Computed values

crystal, space group, method, ρ_calc [g cm⁻³], energy above the lowest-energy combination of other phases [meV per atom], E_coh [eV per atom]
Cu1 O4 Pd3, "Pnnm, No. 58", r2SCAN+rVV10, 7.78, 4, 4.27